1. SrPtZnAl in R3m: r2SCAN perceptual lightness L* 83, a* value 2, CIELAB b* (+ yellow, − blue) 12, CIE 1976 a,b chroma 12
2. Zn9Hf2Sc in R-3m: r2SCAN average volume per atom 15.8 Å³ per atom
3. PdRh4Fe5 in P4/mmm: r2SCAN perceptual lightness L* 80, a* value -1, CIELAB b* (+ yellow, − blue) 0.00, CIE 1976 a,b chroma 1
4. Al2Au4CuSr in R-3m: r2SCAN Im ε_inter at ħω = 3 eV 6.9, Im ε_inter at ħω = 5 eV 4.1
5. Ti3Mo3Sb2 in R32: r2SCAN Ti 3d projected DOS at the Fermi level (states/eV per Ti atom) 0.69, Mo 4d projected DOS at the Fermi level (states/eV per Mo atom) 0.47, Sb 5s projected DOS at the Fermi level (states/eV per Sb atom) 0.006, Sb 5p projected DOS at the Fermi level (states/eV per Sb atom) 0.044
6. Sc2AgSe in Cmcm: r2SCAN perceptual lightness L* 68, a* value 6, CIELAB b* (+ yellow, − blue) 3, CIE 1976 a,b chroma 7
7. Au4Pt2Ba3 in C2/m: r2SCAN average interband ε₂ between 800 and 2500 nm 6.7
8. C10H8O6Pb in C2/c: r2SCAN+rVV10 Pb 6s electron count per atom (filled states) 1.9, lead 6s band centre (filled states only, valence band top at zero) -5.09 eV, Pb 6p electron count per atom (filled states) 0.9, lead 6p band centre (filled states only, valence band top at zero) -3.34 eV, H 1s electron count per atom (filled states) 0.6, hydrogen 1s band centre (filled states only, valence band top at zero) -5.45 eV
9. Ba4CaH10 in R-3m: r2SCAN shifted to the HSE06 gap refractive index for 589 nm light polarised normal to the c axis 1.90, refractive index along the c axis at 589 nm 1.91
10. SnAg3Br2F6 in C2/m: r2SCAN average volume per atom 17.9 Å³ per atom
11. Rb3BaPu2O9 in Cm: r2SCAN separation of the two highest valence bands in the VBM spin channel 0.80 eV
12. Pt2IrRuLa6 in R3: r2SCAN second-order elastic constant C11 70.1 GPa, second-order elastic constant C12 40.2 GPa, second-order elastic constant C13 35.8 GPa, second-order elastic constant C33 62.5 GPa, second-order elastic constant C44 21.2 GPa, second-order elastic constant C14 -0.6 GPa
13. MnGdTeO6 in C2/c: r2SCAN+U magnetic polarization J 1.12 T
14. Sn2MnSrBr8 in P2/m: r2SCAN+U+rVV10 Mn-site μ_spin magnitude (incl. SOC) 4.56 μB
15. Ga2Ni4YLa2 in C2/m: r2SCAN Re ε_r at 633 nm wavelength -1.7, absorptive part ε_2 of the complex permittivity for 633 nm light 21
16. Cs2SeF6 in P-3m1: r2SCAN m_e* (∥ ab) 1.3 m_e, effective electron mass in the c direction 5.5 m_e
17. Ti4CrLaBa4O15 in Cmmm: r2SCAN+U mean Bader charge on barium atoms 1.57 e, mean Bader charge on lanthanum atoms 2.18 e, mean Bader charge on chromium atoms 1.88 e, mean Bader charge on titanium atoms 2.36 e, mean Bader charge on oxygen atoms -1.32 e
18. SrPd3Al2 in Cmcm: r2SCAN ħω_p 3.70 eV, Fermi-surface rms average of v_F 5.01 ×10⁵ m/s, interconnect figure of merit ρλ 19.4 ×10⁻¹⁶ Ω m², minimum plasma frequency 2.94 eV, largest principal plasma frequency 4.09 eV, ρλ product along the best axis 16.6 ×10⁻¹⁶ Ω m²
19. BaPt4Ge4 in I4/m: r2SCAN mean Ba Bader volume 27.4 Å^3, mean Pt Bader volume 24.1 Å^3, mean Ge Bader volume 14.5 Å^3
20. ZrPr3Rb3S8 in R-3m: r2SCAN+rVV10 (remark: 4f levels left out) ΔE_hull 30 meV/atom, crystal density 3.76 g/cm3
21. CsCl5 in C2/m: r2SCAN+rVV10 electron density-of-states effective mass 3.6 m_e, effective density of states at the conduction band edge at room temperature 1.7e+20 cm⁻³, splitting between the lowest and second-lowest conduction bands 0.44 eV, hole effective mass m_h* 2.1 m_e, m_dh* 3.9 m_e, effective valence band density of states (300 K) 2e+20 cm⁻³
22. CoLaSi2 in R-3m: r2SCAN second-order elastic constant C11 231 GPa, second-order elastic constant C12 97.1 GPa, second-order elastic constant C13 67.3 GPa, second-order elastic constant C33 185 GPa, second-order elastic constant C44 75.1 GPa, second-order elastic constant C14 36.8 GPa
23. PtNi2Sb6 in P-31m: r2SCAN volume-specific absorption cross-section σ_abs/V of a small sphere in H₂O (400–700 nm) 8.9 μm²/μm³, volume-specific absorption cross-section σ_abs/V of a small sphere in H₂O (700–1350 nm) 2.5 μm²/μm³
24. NaReO4 in I41/a: r2SCAN B/G 2.02, speed of longitudinal sound waves 3.13 km/s, v_t 1.71 km/s, Debye-averaged speed of sound 1.91 km/s, Debye temperature (Θ_D) 237 K, minimum lattice thermal conductivity 0.64 W m-1 K-1
25. InNaAs2O7 in C2/c: r2SCAN nearest-neighbour bond length d(As–O) 1.66 angstrom, nearest-neighbour bond length d(In–O) 2.13 angstrom, nearest-neighbour bond length d(Na–O) 2.34 angstrom
26. YAu4Ga in P2/m: r2SCAN Im ε_inter at ħω = 3 eV 8.1, Im ε_inter at ħω = 5 eV 6.5
27. C3H7NO7Zn in P212121: r2SCAN+rVV10 effective mass of electrons 5.10 m_e
28. AlMg16La2 in R3m: r2SCAN rigidity modulus 34.6 GPa, modulus of elasticity 81.1 GPa, Poisson's ratio 0.17, crystal density 2.50 g/cm3, bulk modulus −V(∂P/∂V) 41.2 GPa, universal elastic anisotropy (A_U) 0.04
29. BiTlF6 in P-31c: r2SCAN ΔE_hull 77 meV/atom, crystal binding energy relative to isolated atoms 3.45 eV/atom, crystal density 6.34 g/cm3, spin-orbit-corrected formation energy per atom -2.147 eV/atom
30. PtInGa in Pnma: r2SCAN perceptual lightness L* 85, a* value 3, CIELAB b* (+ yellow, − blue) 27, CIE 1976 a,b chroma 28
31. MoNpNa2O6 in P21/c: r2SCAN enthalpy of formation -2.54 eV/atom
32. Ti3Mn2S8 in C2/m: r2SCAN V_zz(Mn) 2.93 ×10²¹ V/m², electric field gradient asymmetry η at the manganese nucleus 0.29, Mn quadrupolar coupling magnitude 23.4 MHz, highest pure quadrupole resonance frequency of manganese 6.90 MHz